{"compound": "Zn3Cu2Rh", "space_group": "P4/mmm, tetragonal", "method": "HSE06", "calculated Eg [eV]": 0.00}
{"compound": "GaPt5", "space_group": "P-62m, hexagonal", "method": "r2SCAN+D3(BJ)", "atomic volume [A^3/atom]": 14.9}
{"compound": "BiCd2Ba4AsSb2", "space_group": "Pm, monoclinic", "method": "r²SCAN", "remark": "without LO-TO splitting", "highest optical phonon frequency at Γ [cm^-1]": 162}
{"compound": "Pd2ZrO6", "space_group": "P-31m, trigonal", "system": "uniaxial [1-100] strain of +1%, laterally clamped", "method": "HSE06", "calculated Eg (direct) [eV]": 2.692}
{"compound": "ZnV3", "space_group": "P4/mmm, tetragonal", "method": "PBEsol", "elastic stiffness constant C13 [GPa]": 133.9, "elastic stiffness constant C33 [GPa]": 218.3, "elastic stiffness constant C44 [GPa]": 48.06, "isotropically averaged Drude plasma energy [eV]": 4.504, "unscreened plasma energy in the basal plane [eV]": 4.801, "c-axis Drude plasma frequency [eV]": 3.843}
{"compound": "Ti2ZnN", "space_group": "P63/mmc", "system": "+1.2% uniaxial strain along [1-100]", "method": "PBEsol", "remark": "without LO-TO splitting", "highest optical phonon frequency at Γ [cm^-1]": 634}
{"compound": "NbTiZr2Ge2", "space_group": "P-4m2, tetragonal", "method": "PBEsol", "resistivity–mean free path product in the basal plane [10⁻¹⁶ Ω m²]": 14.03, "(ρλ)_c [10⁻¹⁶ Ω m²]": 20.97, "Poisson's ratio (Hill)": 0.299}
{"compound": "Fe3CoSn8", "space_group": "P422", "method": "BLYP", "remark": "not the ground state", "total magnetic moment per atom [μB/atom]": 0.47}
{"compound": "GaZn2Pt2", "space_group": "P-3m1, trigonal", "method": "r²SCAN", "atomic volume [A^3/atom]": 16.2}
{"compound": "YZn2Al2", "space_group": "I4/mmm", "method": "WC", "remark": "without LO-TO splitting", "highest optical phonon frequency at Γ [cm^-1]": 320}
{"compound": "Ga2InBSb4", "space_group": "R3m, rhombohedral", "method": "optB88-vdW", "remark": "doubtful: it includes the strain energy of another functional's geometry", "heat of formation [eV/atom]": 0.16}
{"compound": "Ga2AgZr", "space_group": "P4/mmm, tetragonal", "method": "PBEsol", "remark": "without LO-TO splitting", "highest optical phonon frequency at Γ [cm^-1]": 224}